Calculated properties

| Formula | Case | Functional | Remark | Result |
|---|---|---|---|---|
| W(110) (clean surface) | reaction HfCp2Cl2 → Hf(C5H5)2Cl* + Cl* (HfCp2Cl2 = dichlorobis(cyclopentadienyl)hafnium) at a full inhibitor layer of bis(dimethylamino)dimethylsilane (bound by SiMe2(NMe2)2 → SiC4H12N* + C2H6N*; 1.3 per nm²), in-plane cell area 1.48 nm² | r2SCAN+rVV10 | its electronic state is in doubt; the inhibitors move aside, over an unknown barrier | reacting Hf-Cl distance at the transition state 3.35 Å; reacting Cl-W distance at the transition state 3.01 Å |
| Cu(111) (clean surface) | reaction HfCl4 → HfCl3* + Cl* at a full inhibitor layer of pyrrole (bound by pyrrole → C4H4N* + ½ H2; 4.0 per nm²), less one molecule per cell,, in-plane cell area 1.48 nm² | r2SCAN+rVV10 | an unconfirmed saddle; the inhibitors move aside, over an unknown barrier | reacting Hf-Cl distance at the transition state 3.11 Å; reacting Hf-Cu distance at the transition state 3.02 Å; reacting Cl-Cu distance at the transition state 2.78 Å |
| Ru(0001) (clean surface) | reaction HfCl4 → HfCl3* + Cl* at a full inhibitor layer of benzenethiol (bound by PhSH → C6H5* + S* + ½ H2; 1.9 per nm²), less one molecule per cell,, in-plane cell area 1.57 nm² | r2SCAN+rVV10 | - | reacting Hf-Cl distance at the transition state 3.72 Å; reacting Hf-Ru distance at the transition state 2.87 Å; reacting Cl-Ru distance at the transition state 3.23 Å |
| bare Mo(110) | reaction HfCl4 → HfCl3* + Cl* at a full inhibitor layer of bis(dimethylamino)dimethylsilane (bound by SiMe2(NMe2)2 → SiC6H17N2* + ½ H2; 2.0 per nm²), 1.54 nm² cell | r2SCAN+rVV10 | the inhibitors move aside, over an unknown barrier | reacting Hf-Cl distance at the transition state 2.98 Å; reacting Cl-Mo distance at the transition state 3.79 Å |